Computed values

| crystal | symmetry | theory | result |
|---|---|---|---|
| Tl4CaU3O12 | Im-3m | r²SCAN + SOC | r2SCAN E$_{g}$ w/ SOC 1.48 eV |
| Ca2Pd5Cu2Ge | P4/mbm | r2SCAN | orbital-resolved DOS at E$_{F}$ for Ca 3d (eV⁻¹ per Ca atom) 0.17; orbital-resolved DOS at E$_{F}$ for Pd 4d (eV⁻¹ per Pd atom) 0.24; orbital-resolved DOS at E$_{F}$ for Cu 3d (eV⁻¹ per Cu atom) 0.075; orbital-resolved DOS at E$_{F}$ for Ge 4s (eV⁻¹ per Ge atom) 0.076; orbital-resolved DOS at E$_{F}$ for Ge 4p (eV⁻¹ per Ge atom) 0.79 |
| orthorhombic GaSiF$_{5}$ | Immm | r2SCAN | m$_{e}$* 1.10 mₑ |
| triclinic Ag$_{2}$PTeSe$_{4}$ | P1 | r²SCAN+rVV10 | mean net atomic charge of Ag from Bader analysis 0.34 e; mean net atomic charge of P from Bader analysis 0.41 e; mean net atomic charge of Te from Bader analysis 0.55 e; mean net atomic charge of Se from Bader analysis -0.41 e |